Simulation summary

La₃CrWO₆S₃ [P6₃/m] by r²SCAN -> highest mode slope 2.8 cm-1/GPa, highest mode Gruneisen parameter 0.40, least Gruneisen parameter of modes from 50 cm-1 0.4, bulk modulus 109 GPa
zeta-Ti₄N₃ by r²SCAN -> highest mode slope 3.5 cm-1/GPa, highest mode Gruneisen parameter 1.41, least Gruneisen parameter of modes from 50 cm-1 0.6, bulk modulus 241 GPa
chalcopyrite copper gallium diselenide by r²SCAN -> highest mode slope 5.3 cm-1/GPa, highest mode Gruneisen parameter 1.52, least Gruneisen parameter of modes from 50 cm-1 -1.0, bulk modulus 70 GPa; vs expt.: bulk modulus 71 GPa (chalcopyrite)
6H-perovskite Ba₃CaSb₂O₉ by r²SCAN -> highest mode slope 9.1 cm-1/GPa, highest mode Gruneisen parameter 1.21, least Gruneisen parameter of modes from 50 cm-1 0.33, bulk modulus 102 GPa
fluorite-type PtIn₂ by r²SCAN -> highest mode slope 3.4 cm-1/GPa, highest mode Gruneisen parameter 2.70, least Gruneisen parameter of modes from 50 cm-1 2.1, bulk modulus 107 GPa
Mo2GaC MAX phase [P63/mmc] by r²SCAN -> highest mode slope 5.2 cm-1/GPa, highest mode Gruneisen parameter 1.71, bulk modulus 202 GPa
orthorhombic CaNbO₃ by r²SCAN -> highest mode slope 5.2 cm-1/GPa, highest mode Gruneisen parameter 1.37, least Gruneisen parameter of modes from 50 cm-1 0.2, bulk modulus 180 GPa
barium selenate [Pnma] by r²SCAN -> highest mode slope 3.6 cm-1/GPa, highest mode Gruneisen parameter 0.20, least Gruneisen parameter of modes from 50 cm-1 0.13, bulk modulus 51 GPa